DFT results

According to r²SCAN-L, Ru<sub>2</sub>CoPt<sub>4</sub>Cu (space group P4/mmm, no. 123) ((001) biaxial strain, ε = -1%) has a magnetic moment of 0.55 μB per atom.

At the DFT-PBEsol level, RuPd<sub>8</sub> (space group I4/mmm, no. 139) (remark: doubtful: two programs disagree under PBEsol) shows a magnetic moment of 0.38 μB per atom.

According to DFT-PBEsol, Fe<sub>12</sub>NiPd<sub>3</sub> (space group Pm-3m, no. 221) (with the lattice vectors of Fe<sub>12</sub>Co<sub>3</sub>Ni) has a magnetic moment of 2.03 μB per atom.

According to hybrid DFT (HSE06), HfZrVSe6 (space group P3m1) has a magnetic moment of 0.22 μB per atom.